[HISS] Sn5C (No. 187): calculated band gap Eg = 0.00 eV